Simulation summary

Q: What does vdW-DF3-opt1 give for TiMo8 (I4/mmm)?
A: The N(E) within ~0.2 eV of EF is 0.551 states/eV per atom.

Task: estimate the DFT (PBEsol) result for the NiZnAl4 (110) surface (I41/amd) (d_slab = 4.1 Å).
Answer: N(E) within ~0.2 eV of EF 0.554 states/eV per atom

Task: estimate the r²SCAN+D3(BJ) result for a two-dimensional (2D) nanosheet of TiSTe (R-3m) (2-layer stack).
Answer: N(E) within ~0.2 eV of EF 0.461 states/eV per atom

Task: estimate the DFT (r2SCAN) result for a (001) film of Ir2In5 (about 11 Å thick, with Ga for the outermost In).
Answer: N(E) within ~0.2 eV of EF 0.363 states/eV per atom

Q: What does hybrid DFT (HSE06) give for the BaPdInSn2 (100) surface (I4mm) (d_slab = 4.8 Å) (remark: doubtful)?
A: The N(E) within ~0.2 eV of EF is 0.342 states/eV per atom.

Q: What does SOGGA give for the Pd5CuIn4 (110) surface (P4/mmm) (d_slab = 4.5 Å)?
A: The N(E) within ~0.2 eV of EF is 0.522 states/eV per atom.

Q: What does r²SCAN+D3(BJ) give for a two-dimensional (2D) nanosheet of Sb3Se4 (R-3m) (number of layers: 1)?
A: The N(E) within ~0.2 eV of EF is 0.385 states/eV per atom.

Q: What does mBEEF give for a two-dimensional (2D) nanosheet of titanium(IV) telluride (R-3m) (number of layers: 1)?
A: The N(E) within ~0.2 eV of EF is 0.411 states/eV per atom.